formula; case; theory; remark; adsorbate net charge from Bader analysis [e]; change in work function on adsorption (ΔΦ) [eV]
B2H6 adsorbed on Ru(0001), with a quarter layer of O in hcp hollows (2×2); coverage 0.99 per nm², intact; r2SCAN+rVV10; at best metastable, as a reacted form is lower in r2SCAN+rVV10; 0.03; -0.35